Simulation summary

When a Ga atom (bonded to 5 O; to 4 O without the defect; 3.96 Å from the defect) at an O vacancy (charge +2; the missing O was bonded to 3 In; nearest metals In at 2.2 Å, In at 2.3 Å, In at 2.4 Å, Zn at 2.8 Å and Ga at 3.4 Å) in melt-quenched amorphous InGaZnO₄ (quench rate 3 K/ps) is calculated with r2SCAN meta-GGA (remark: not checked against measurements; a learned potential made the glass; includes a lasting rearrangement of the glass; without the cell's charged background, about 0.2 eV higher per unit of positive charge; with the core hole its sign may differ), the initial-state Ga 1s binding-energy shift (relative to its element's mean in the defect-free film) is 0.29 eV and the initial-state Ga 1s binding-energy shift (relative to the same atom without the defect) is -0.28 eV.